scheelite-type barium tungstate (space group I4₁/a) by PBEsol -> shear modulus (Hill average) 25.12 GPa, Young's modulus (Hill average) 66.54 GPa, elastic constant C11 98.09 GPa, elastic constant C12 59.64 GPa, elastic constant C13 44.13 GPa, elastic constant C33 83.16 GPa
sodium aluminum bismuth hydride (NaAlBiH) (space group P6₃mc) by r²SCAN+D3(BJ) -> energy of formation -0.25 eV/atom